{"formula": "clean Si(001)-2×1 with +1.5% in-plane biaxial strain", "case": "reaction AsH3(g) → AsH2* + H* (dissociative adsorption) at the two atoms of one dimer (bare Si and bare Si), 2.44 nm² supercell", "xc": "transition-state theory on rev-vdW-DF2//r²SCAN+rVV10", "remark": "r2SCAN+rVV10 missed its lab check on barriers", "log10 of the rate constant of crossing the barrier in s⁻¹ (from the adsorbed state, 800 °C)": 10.5, "log10 of the rate constant of crossing the barrier in s⁻¹ (from the adsorbed state, 1000 °C)": 10.9}
{"formula": "hydroxylated α-cristobalite SiO2(101) with 4.9 single silanols per nm²", "case": "reaction O-H* + SiPh(OMe)3 → O-SiPh(OMe)2* + MeOH (first ligand exchange), 1.63 nm² supercell", "xc": "transition-state theory on rev-vdW-DF2//r²SCAN+rVV10", "remark": "r2SCAN+rVV10 missed its lab check on barriers; a higher saddle may lie on the way", "log10 of the rate constant of crossing the barrier in s⁻¹ (from the adsorbed state, 100 °C)": -1.0, "log10 of the rate constant of crossing the barrier in s⁻¹ (from the adsorbed state, 200 °C)": 1.6, "log10 of the rate constant of crossing the barrier in s⁻¹ (from the adsorbed state, 300 °C)": 3.4, "log10 of the rate constant of crossing the barrier in s⁻¹ (from the adsorbed state, 400 °C)": 4.6}
{"formula": "stepped Si(001)-(2×1) (rebonded SB steps, otherwise clean)", "case": "reaction H* + H* → H2(g) (recombinative desorption) at two neighbouring rebonded atoms at a step's foot (Ge-H and Ge-H), 4.73 nm² supercell", "xc": "transition-state theory on r²SCAN+rVV10", "remark": "this method missed its lab check on barriers; a structure isn't fully relaxed; the steps were kept buckled, though a level form with spins is lower in some methods", "log10 of the rate constant of crossing the barrier in s⁻¹ (400 °C)": 2.3, "log10 of the rate constant of crossing the barrier in s⁻¹ (600 °C)": 4.9, "log10 of the rate constant of crossing the barrier in s⁻¹ (800 °C)": 6.4, "log10 of the rate constant of crossing the barrier in s⁻¹ (1000 °C)": 7.5}
{"formula": "(0001) surface of β-Si3N4 covered by 6.0 NH2 and 6.0 NH per nm²", "case": "reaction N-H* + MoF6 → N-MoF5* + HF (first ligand exchange), 1.50 nm² supercell", "xc": "transition-state theory on rev-vdW-DF2//r²SCAN+rVV10", "remark": "r2SCAN+rVV10 missed its lab check on barriers; a lower path may exist", "log10 of the rate constant of crossing the barrier in s⁻¹ (from the adsorbed state, 300 °C)": 5.2, "log10 of the rate constant of crossing the barrier in s⁻¹ (from the adsorbed state, 400 °C)": 6.3}
{"formula": "clean Ge(100)-p(2×2) with buckled dimers", "case": "reaction MoO2Cl2 → MoO2Cl* + Cl* (dissociative adsorption), 1.28 nm² supercell", "xc": "transition-state theory on r²SCAN+rVV10", "remark": "this method missed its lab check on barriers", "log10 of the rate constant of crossing the barrier in s⁻¹ (from the adsorbed state, 100 °C)": 11.0, "log10 of the rate constant of crossing the barrier in s⁻¹ (from the adsorbed state, 200 °C)": 11.4, "log10 of the rate constant of crossing the barrier in s⁻¹ (from the adsorbed state, 300 °C)": 11.6, "log10 of the rate constant of crossing the barrier in s⁻¹ (from the adsorbed state, 400 °C)": 11.8}
{"formula": "H-covered 4H-SiC(0001) with bilayer steps, apart from the reacting sites", "case": "reaction C3H8(g) → CH(CH3)2* + H* (dissociative adsorption; CH(CH3)2 goes to the Si atom and H to the C atom) at an atom of a step's edge and a top atom bonded to it (bare C and bare Si), 2.62 nm² supercell", "xc": "transition-state theory on HSE06-D3(BJ)//r²SCAN+rVV10", "remark": "r2SCAN+rVV10 missed its lab check on barriers", "log10 of the rate constant of crossing the barrier in s⁻¹ (from the adsorbed state, 1100 °C)": 9.2, "log10 of the rate constant of crossing the barrier in s⁻¹ (from the adsorbed state, 1350 °C)": 9.8, "log10 of the rate constant of crossing the barrier in s⁻¹ (from the adsorbed state, 1600 °C)": 10.3}